Calculated properties

InGaBN3 (Cm); HSE06@PBE; computed smallest direct gap: 2.282 eV